Relaxed structures from a DFT study of an adlayer of vtms on Al/Cu-terminated θ-CuAl2(101)

They can include metastable forms and reference structures, such as a clean host or a free molecule. Learned potentials proposed many of the starting structures, and made any amorphous part.

A slab (Al48C30Cu24H72Si6), relaxed in rev-vdW-DF2 with the first 30 atoms held:
180
Lattice="12.0884 0 0 -3.0221 11.6434 0 0 0 25" pbc="T T F"
Al 3.979 2.763 6
Al 10.023 2.763 6
Al 0.957 6.644 6
Al 7.001 6.644 6
Al -2.065 10.525 6
Al 3.979 10.525 6
Cu 0 1.254 6.348
Cu 6.044 1.254 6.348
Cu 3.022 5.135 6.348
Cu 9.066 5.135 6.348
Cu 0 9.016 6.348
Cu 6.044 9.016 6.348
Al 0.957 3.626 6.696
Al 7.001 3.626 6.696
Al 3.979 7.507 6.696
Al 10.023 7.507 6.696
Al 0.957 11.388 6.696
Al 7.001 11.388 6.696
Al 2.065 1.235 7.896
Al 8.11 1.235 7.896
Al -0.957 5.116 7.896
Al 5.088 5.116 7.896
Al 2.065 8.997 7.896
Al 8.11 8.997 7.896
Cu 3.022 3.607 8.244
Cu 9.066 3.607 8.244
Cu 0 7.488 8.244
Cu 6.044 7.488 8.244
Cu 3.022 11.369 8.244
Cu 9.066 11.369 8.244
Al 5.002 9.819 8.52
Al 5.068 2.093 8.584
Al 11.059 2.066 8.562
Al 2.01 5.967 8.611
Al 8.075 5.966 8.581
Al -0.918 9.866 8.592
Al 0.977 3.539 9.699
Al 7.015 3.591 9.727
Al 10.057 7.441 9.665
Al 6.979 11.285 9.653
Al 0.994 11.381 9.746
Al 3.97 7.43 9.79
Cu 9.094 9.811 10.08
Cu 8.95 2.005 10.204
Cu 2.989 2.083 10.24
Cu 5.969 5.927 10.189
Cu 2.959 9.818 10.177
Cu -0.056 5.942 10.26
Al 4.135 4.249 10.429
Al 1.128 0.466 10.511
Al 6.9 0.461 10.473
Al 9.935 4.316 10.51
Al 1.002 8.229 10.485
Al 7.108 8.228 10.496
Al 5.141 9.719 11.398
Al 11.131 1.911 11.453
Al -0.913 9.726 11.588
Al 7.939 5.887 11.709
Al 4.986 1.945 11.77
Cu 9.133 0.27 11.915
Cu -0.004 4.101 11.857
Cu 9.223 8.152 11.879
Cu 6.162 4.239 12.033
Cu 3.127 8.205 12.005
Cu 3.19 0.341 12.052
Al 8.332 10.926 12.183
Al 7.555 2.259 12.337
Al 1.519 6.145 12.286
Al 4.226 6.055 12.427
Al 10.473 6.135 12.402
Al 2.285 3.456 12.524
Al 1.912 10.273 12.576
C -1.985 9.124 13.474
H 10.055 2.88 13.632
C 6.753 5.486 13.627
H 7.145 6.527 13.572
H -1.075 9.753 13.617
C 4.021 1.51 13.743
H 0.311 7.857 13.732
H 4.75 10.615 13.82
C 5.423 11.478 13.767
C 0.535 6.793 13.926
H 5.921 8.34 13.862
C 8.88 9.954 13.859
H 1.915 1.612 14.048
H 4.931 2.113 13.96
C 2.958 8.779 14.001
H 8.005 9.296 13.992
C 7.716 1.117 14.085
H -0.486 4.914 14.147
C 5.294 5.582 14.12
H -1.773 8.261 14.117
C 2.784 2.293 14.165
C -0.744 5.987 14.208
H 4.006 8.962 14.236
H 4.201 0.58 14.297
H 6.65 0.89 14.256
H 0.141 1.5 14.274
H 9.21 4.3 14.257
H 7.417 4.955 14.316
H 4.911 4.574 14.362
H 2.688 7.785 14.352
H 6.3 11.246 14.384
C 9.657 3.338 14.551
C 2.077 9.888 14.578
H 10.61 0.978 14.67
H 1.036 9.515 14.659
H 1.204 6.805 14.799
H 1.509 4.909 14.985
C 6.04 8.267 14.957
C 11.628 1.037 15.071
H -0.453 11.298 15.11
H 10.515 3.557 15.188
H 7.107 8.155 15.17
Si 8.405 2.249 15.424
H 6.201 3.445 15.411
H 5.732 9.21 15.405
H 0.3 3.707 15.451
H 8.343 6.593 15.47
Si 9.165 10.94 15.454
H 9.119 8.182 15.576
Si 5.197 6.737 15.652
C 1.225 4.199 15.768
H -0.835 9.719 15.837
C -1.099 10.785 15.835
H 11.606 1.716 15.928
H 2.758 6.199 15.917
H 5.626 1.383 15.973
Si 2.541 2.921 15.987
Si -1.376 6.283 15.999
C 9.086 7.185 16.021
C 7.057 3.355 16.09
H 5.026 10.793 16.214
H 4.616 4.364 16.344
H 7.446 4.365 16.256
H 3.03 7.897 16.314
H 0.296 8.141 16.34
Si 2.499 10.531 16.345
C 3.46 6.897 16.387
H 4.027 0.846 16.509
C 5.103 0.684 16.626
H 1.031 4.749 16.697
H 9.648 0.508 16.828
H -0.877 11.174 16.833
C 3.946 3.733 16.925
C -0.138 7.333 16.937
H 7.266 10.025 16.919
C 4.291 10.346 16.889
C 9.115 1.448 16.979
C 8.314 10.335 17.034
H 6.688 2.99 17.055
H 9.372 4.426 17.103
H 8.735 7.297 17.055
H 4.565 9.304 17.093
C 10.359 4.882 17.239
H 7.179 6.032 17.188
H 0.936 1.321 17.278
H -0.983 4.082 17.306
C 6.137 6.341 17.26
H 0.702 6.743 17.332
C 1.848 1.897 17.448
H 9.808 2.156 17.457
H 4.553 3.001 17.466
H 3.511 6.638 17.455
H 8.869 9.487 17.459
H 5.363 0.927 17.67
H 8.297 1.26 17.689
H 3.449 4.37 17.674
H 6.122 7.298 17.817
H -0.652 7.787 17.8
C 1.638 9.75 17.849
H 4.355 10.885 17.848
H 8.344 11.147 17.779
H 2.587 1.25 17.94
H 5.601 5.601 17.868
H 0.549 9.866 17.87
H 1.878 8.695 18.023
H 1.595 2.691 18.174
H 10.341 5.391 18.22
H 2.046 10.323 18.7

A slab (Al48C30Cu24H72Si6), relaxed in rev-vdW-DF2 with the first 30 atoms held:
180
Lattice="12.0884 0 0 -3.0221 11.6434 0 0 0 25" pbc="T T F"
Al 3.979 2.763 6
Al 10.023 2.763 6
Al 0.957 6.644 6
Al 7.001 6.644 6
Al -2.065 10.525 6
Al 3.979 10.525 6
Cu 0 1.254 6.348
Cu 6.044 1.254 6.348
Cu 3.022 5.135 6.348
Cu 9.066 5.135 6.348
Cu 0 9.016 6.348
Cu 6.044 9.016 6.348
Al 0.957 3.626 6.696
Al 7.001 3.626 6.696
Al 3.979 7.507 6.696
Al 10.023 7.507 6.696
Al 0.957 11.388 6.696
Al 7.001 11.388 6.696
Al 2.065 1.235 7.896
Al 8.11 1.235 7.896
Al -0.957 5.116 7.896
Al 5.088 5.116 7.896
Al 2.065 8.997 7.896
Al 8.11 8.997 7.896
Cu 3.022 3.607 8.244
Cu 9.066 3.607 8.244
Cu 0 7.488 8.244
Cu 6.044 7.488 8.244
Cu 3.022 11.369 8.244
Cu 9.066 11.369 8.244
Al 5.001 9.818 8.521
Al 5.067 2.091 8.586
Al 11.057 2.064 8.562
Al 2.009 5.966 8.611
Al 8.075 5.965 8.581
Al -0.92 9.864 8.591
Al 0.975 3.538 9.695
Al 7.015 3.59 9.726
Al 10.058 7.439 9.666
Al 6.979 11.284 9.653
Al 0.993 11.378 9.745
Al 3.97 7.429 9.789
Cu 9.093 9.808 10.08
Cu 8.948 2.002 10.206
Cu 2.986 2.081 10.24
Cu 5.969 5.924 10.188
Cu 2.958 9.815 10.178
Cu -0.057 5.937 10.258
Al 4.131 4.249 10.429
Al 1.127 0.462 10.513
Al 6.901 0.457 10.47
Al 9.934 4.312 10.508
Al 1.003 8.224 10.486
Al 7.107 8.225 10.498
Al 5.14 9.715 11.4
Al 11.127 1.904 11.454
Al -0.912 9.723 11.586
Al 7.937 5.882 11.71
Al 4.985 1.941 11.764
Cu 9.132 0.265 11.915
Cu -0.007 4.094 11.856
Cu 9.223 8.149 11.879
Cu 6.16 4.233 12.03
Cu 3.128 8.2 12.004
Cu 3.191 0.338 12.053
Al 8.329 10.918 12.184
Al 7.55 2.25 12.339
Al 1.522 6.133 12.281
Al 4.227 6.051 12.427
Al 10.472 6.13 12.397
Al 2.277 3.436 12.522
Al 1.908 10.265 12.579
C -1.979 9.12 13.473
H 10.053 2.857 13.634
C 6.754 5.475 13.626
H 7.146 6.517 13.574
H -1.074 9.757 13.616
C 4.013 1.496 13.742
H 0.314 7.839 13.729
H 4.741 10.601 13.811
C 5.415 11.464 13.763
C 0.537 6.774 13.922
H 5.925 8.325 13.863
C 8.879 9.941 13.858
H 1.907 1.59 14.048
H 4.92 2.105 13.953
C 2.954 8.764 14.001
H 8.008 9.276 13.986
C 7.707 1.102 14.084
H -0.49 4.897 14.137
C 5.295 5.571 14.118
H -1.759 8.26 14.116
C 2.773 2.275 14.165
H 9.205 4.279 14.25
C -0.745 5.97 14.201
H 4.002 8.946 14.239
H 4.2 0.569 14.3
H 6.642 0.875 14.254
H 0.129 1.482 14.281
H 7.417 4.942 14.313
H 4.911 4.562 14.358
H 2.684 7.77 14.352
H 6.29 11.229 14.382
C 9.652 3.319 14.55
C 2.074 9.874 14.579
H 10.599 0.958 14.679
H 1.032 9.5 14.662
H 1.204 6.786 14.796
H 1.502 4.89 14.98
C 6.041 8.254 14.959
C 11.618 1.019 15.078
H -0.459 11.285 15.134
H 10.507 3.542 15.19
H 7.107 8.149 15.176
Si 8.396 2.233 15.423
H 6.193 3.431 15.405
H 0.292 3.69 15.448
H 5.725 9.198 15.403
H 8.342 6.571 15.464
Si 9.155 10.921 15.459
H 9.116 8.16 15.56
Si 5.199 6.723 15.652
C 1.217 4.182 15.765
H -0.845 9.701 15.846
H 11.595 1.698 15.936
H 2.761 6.181 15.918
C -1.111 10.766 15.851
H 5.615 1.37 15.975
Si 2.532 2.905 15.987
Si -1.377 6.265 15.993
C 9.084 7.166 16.011
C 7.049 3.342 16.085
H 7.438 4.352 16.25
H 5.024 10.779 16.214
H 4.607 4.349 16.337
H 3.03 7.88 16.312
H 0.293 8.126 16.331
Si 2.498 10.516 16.346
C 3.462 6.881 16.387
H 4.022 0.826 16.522
C 5.099 0.668 16.631
H 1.024 4.733 16.693
H 9.639 0.497 16.836
C 3.938 3.719 16.921
C -0.14 7.317 16.929
H 7.246 10.011 16.912
C 4.289 10.33 16.889
H -0.896 11.148 16.853
C 9.101 1.435 16.983
H 8.733 7.284 17.045
C 8.296 10.312 17.032
H 6.679 2.98 17.051
H 9.367 4.415 17.101
H 4.564 9.288 17.091
C 10.356 4.868 17.236
H 7.182 6.019 17.189
H 0.927 1.308 17.281
H -0.989 4.065 17.304
C 6.137 6.321 17.26
H 0.7 6.728 17.323
C 1.841 1.884 17.449
H 9.789 2.148 17.463
H 4.546 2.987 17.461
H 3.513 6.623 17.456
H 8.843 9.458 17.453
H 5.365 0.912 17.674
H 8.28 1.247 17.688
H 3.442 4.356 17.67
H 6.115 7.274 17.823
H -0.653 7.771 17.792
C 1.638 9.73 17.848
H 4.355 10.867 17.849
H 8.33 11.12 17.781
H 2.579 1.237 17.942
H 5.604 5.575 17.861
H 0.549 9.846 17.869
H 1.877 8.675 18.019
H 1.589 2.679 18.174
H 10.34 5.378 18.215
H 2.046 10.301 18.701

A slab (Al48C30Cu24H72Si6), relaxed in rev-vdW-DF2 with the first 30 atoms held:
180
Lattice="12.0884 0 0 -3.0221 11.6434 0 0 0 25" pbc="T T F"
Al 3.979 2.763 6
Al 10.023 2.763 6
Al 0.957 6.644 6
Al 7.001 6.644 6
Al -2.065 10.525 6
Al 3.979 10.525 6
Cu 0 1.254 6.348
Cu 6.044 1.254 6.348
Cu 3.022 5.135 6.348
Cu 9.066 5.135 6.348
Cu 0 9.016 6.348
Cu 6.044 9.016 6.348
Al 0.957 3.626 6.696
Al 7.001 3.626 6.696
Al 3.979 7.507 6.696
Al 10.023 7.507 6.696
Al 0.957 11.388 6.696
Al 7.001 11.388 6.696
Al 2.065 1.235 7.896
Al 8.11 1.235 7.896
Al -0.957 5.116 7.896
Al 5.088 5.116 7.896
Al 2.065 8.997 7.896
Al 8.11 8.997 7.896
Cu 3.022 3.607 8.244
Cu 9.066 3.607 8.244
Cu 0 7.488 8.244
Cu 6.044 7.488 8.244
Cu 3.022 11.369 8.244
Cu 9.066 11.369 8.244
Al 5.011 9.818 8.52
Al 5.064 2.102 8.576
Al 11.067 2.071 8.566
Al 2.024 5.975 8.627
Al 8.069 5.962 8.591
Al -0.969 9.834 8.56
Al 0.967 11.365 9.626
Al 0.996 3.527 9.709
Al 7.005 3.583 9.744
Al 10.058 7.439 9.674
Al 6.973 11.3 9.661
Al 3.967 7.457 9.82
Cu 9.051 9.794 10.076
Cu 8.954 2.011 10.199
Cu 5.958 5.942 10.188
Cu 2.952 9.842 10.161
Cu 3.021 2.066 10.318
Cu -0.035 5.941 10.259
Al 1.083 0.465 10.461
Al 6.854 0.503 10.522
Al 4.161 4.224 10.457
Al 9.96 4.324 10.512
Al 1.024 8.241 10.471
Al 7.074 8.227 10.507
Al 5.135 9.763 11.386
Al 11.136 1.936 11.461
Al -0.981 9.618 11.547
Al 7.961 5.899 11.704
Cu 3.123 0.138 11.871
Cu 9.145 0.296 11.93
Cu 0.035 4.116 11.873
Cu 9.171 8.133 11.891
Al 4.957 1.928 11.991
Cu 6.194 4.283 12.028
Cu 3.114 8.3 12.039
Al 8.345 10.948 12.181
Al 1.556 6.164 12.282
Al 7.601 2.311 12.351
Al 4.263 6.12 12.419
Al -1.58 6.158 12.409
Al 2.305 3.431 12.578
Al 2.035 10.475 12.684
C -1.997 9.118 13.472
C 6.78 5.495 13.645
H 7.225 6.515 13.607
H -1.048 9.693 13.589
H 10.094 2.99 13.653
H 0.366 7.929 13.714
H 5.949 8.415 13.828
C 5.486 11.631 13.83
C 0.583 6.863 13.913
C 8.924 10.02 13.865
H 4.847 10.746 13.918
H 2.341 1.485 14.047
C 4.419 1.994 13.976
C 2.997 8.931 14.037
H 8.027 9.406 14.05
C 7.752 1.256 14.141
C 5.324 5.645 14.123
H -1.825 8.252 14.121
C 2.967 2.382 14.246
H -0.426 4.99 14.166
C -0.694 6.061 14.215
H 6.693 1.019 14.323
H 0.391 1.602 14.269
H 9.275 4.413 14.308
H 7.412 4.922 14.33
H 2.685 7.929 14.329
H 4.057 9.058 14.253
H 4.668 1.009 14.395
H 5.113 2.718 14.429
H 4.907 4.655 14.378
H 6.388 11.446 14.428
H 10.811 1.127 14.529
C 9.72 3.445 14.584
H 1.116 9.708 14.739
C 2.172 10.037 14.683
H 1.26 6.876 14.779
C 6.093 8.332 14.92
C -0.29 1.151 15.007
H 1.58 4.966 14.998
H -0.327 11.325 14.996
H 7.16 8.17 15.099
H 10.592 3.651 15.207
H 5.842 9.286 15.384
Si -2.802 11.043 15.418
Si 8.475 2.368 15.477
H 0.341 3.819 15.514
H 8.387 6.624 15.525
Si 5.228 6.824 15.635
H 9.126 8.232 15.626
H 6.304 3.647 15.667
C 1.283 4.292 15.808
H 2.783 6.306 15.829
H -0.738 9.794 15.809
C -0.972 10.865 15.759
H -0.359 1.82 15.869
Si 2.576 2.993 16.04
Si -1.311 6.366 16.015
C 9.128 7.231 16.062
H 5.865 1.471 16.237
C 7.211 3.506 16.261
C 3.481 6.978 16.339
H 3.063 7.985 16.3
H 0.365 8.239 16.307
H 5.146 10.827 16.303
H 4.608 4.476 16.381
H 7.658 4.497 16.4
Si 2.621 10.615 16.463
H 4.208 0.978 16.605
H 9.795 0.584 16.736
H 1.117 4.878 16.719
H -0.712 11.296 16.73
C 5.262 0.765 16.809
C -0.079 7.449 16.921
H 7.419 10.106 16.905
C 9.248 1.501 16.962
C 3.982 3.81 16.972
C 4.415 10.371 16.977
C 8.458 10.445 17.015
H 8.798 7.33 17.105
H 4.672 9.317 17.136
H 9.498 4.502 17.186
H 7.187 6.175 17.222
H 0.983 1.361 17.308
H 6.91 3.145 17.253
C 10.479 4.978 17.286
C 6.138 6.464 17.267
H 0.753 6.865 17.338
H -0.849 4.191 17.353
H 3.508 6.675 17.396
H 9.037 9.611 17.436
C 1.887 1.95 17.486
H 9.945 2.198 17.454
H 4.635 3.087 17.471
H 8.462 1.256 17.689
H 3.496 4.416 17.754
H 6.092 7.427 17.81
H -0.597 7.927 17.769
H 8.47 11.256 17.76
H 5.44 0.948 17.882
H 5.603 5.722 17.872
C 1.729 9.797 17.927
H 0.644 9.953 17.939
H 2.635 1.307 17.968
H 4.51 10.874 17.953
H 1.927 8.729 18.059
H 1.622 2.729 18.224
H 10.475 5.506 18.256
H 2.145 10.32 18.806
